First-principles data

crystal, case, method, remark, result
amorphous InGaZnO4 (cooled at 270 K/ps), "Zn atom (bonded to 3 O and 1 H; to 3 O without the defect; 1.89 Å from the defect) at an O vacancy holding two H (charge 0; as two H on metals; the missing O was bonded to 2 In and 1 Ga; nearest metals Ga at 1.8 Å, In at 2.3 Å, Zn at 2.8 Å, In at 2.9 Å and Zn at 3.5 Å)", r²SCAN, such values missed their lab check; a learned potential made the glass; includes a lasting rearrangement of the glass, ⁶⁷Zn NMR quadrupolar coupling parameter C_Q 43.6 MHz; quadrupolar asymmetry 0.53
amorphous phase of In-Ga-Zn-O with 5:1:3 cation stoichiometry, "Zn atom (bonded to 4 O; to 5 O without the defect; 2.51 Å from the defect) at an O vacancy (charge +2; the missing O was bonded to 2 In, 1 Ga and 1 Zn; nearest metals In at 2.3 Å, In at 2.3 Å, Zn at 2.5 Å, Ga at 2.9 Å and In at 3.3 Å)", LAK on r2SCAN geometries, such values missed their lab check; a learned potential made the glass; the structure isn't a minimum in HSE06; includes a lasting rearrangement of the glass, ⁶⁷Zn NMR quadrupolar coupling parameter C_Q 45.1 MHz
amorphous phase of In-Ga-Zn-O with 1:1:2 cation stoichiometry, "Zn atom (bonded to 4 O; 2.92 Å from the defect) at interstitial H (charge -1; as H on metal; nearest metals In at 1.8 Å, In at 1.9 Å, Zn at 2.2 Å, Zn at 2.9 Å and Zn at 3.2 Å)", LAK on r2SCAN geometries, such values missed their lab check; a learned potential made the glass; usually not the lowest form at this charge; includes a lasting rearrangement of the glass, ⁶⁷Zn NMR quadrupolar coupling parameter C_Q 22.9 MHz
amorphous In-Ga-Zn oxide (In:Ga:Zn = 1:3:6), "Zn atom (bonded to 5 O; 3.54 Å from the defect) at an O vacancy (charge 0; the missing O was bonded to 1 In, 1 Ga and 2 Zn; nearest metals Ga at 1.7 Å, Zn at 1.7 Å, Zn at 1.9 Å, In at 2.8 Å and Ga at 3.5 Å)", HSE06 on r2SCAN geometries, such values missed their lab check; a learned potential made the glass, ⁶⁷Zn NMR quadrupolar coupling parameter C_Q -14.7 MHz